| crystal | functional | remark | thermochemical threshold E_th(0 K) [eV] |
|---|---|---|---|
| gas-phase ion-pair dissociation e⁻ + WCl2Br → WClBr⁺ + Cl⁻ + e⁻ | CCSD(T)//ωB97X-D3(BJ) | not checked against measurements | 8.75 |